Calculated properties

ordered Na₂Se₀.₅S₀.₅ (space group P4/mmm, no. 123), 1:1 superlattice by PET-MAD-S 1.6+D3(BJ) (machine-learned potential) -> average volume per atom 23.7 Å³/atom
NaLi2Ce3S6 (space group C2/m) by AM05 -> magnetic moment per atom 0.25 μB/atom
L12 Fe₃Ge by PBEsol+SOC -> magnetic moment per atom 1.56 μB/atom [experimental value: saturation moment per atom 1.65 μB (cubic)]
PdNiIn (space group P4/nmm, no. 129), in the unit cell of PdNiGe by DFT (PBEsol) -> lowest zone-centre optic mode frequency (negative when imaginary) 64.78 1/cm
HfInSeS (space group R3m, no. 160) by SevenNet-0 (machine-learned potential) (remark: without LO-TO splitting) -> ω_max(Γ) 253 1/cm
2H-TaS2 (space group P63/mmc), +3% biaxial strain in the (0001) plane by rev-vdW-DF2 -> calculated bandgap energy 0.00 eV
CuPbBi (space group F4̄3m, no. 216), at 3 GPa by r2SCAN meta-GGA -> average volume per atom 24.6 Å³/atom
Ti₂Ru₃AgAl₂ (space group I4̄m2, no. 119) by vdW-DF3-opt1 -> near-Fermi-level density of states (DOS, window half-width ≈ 0.2 eV) 0.417 states/eV per atom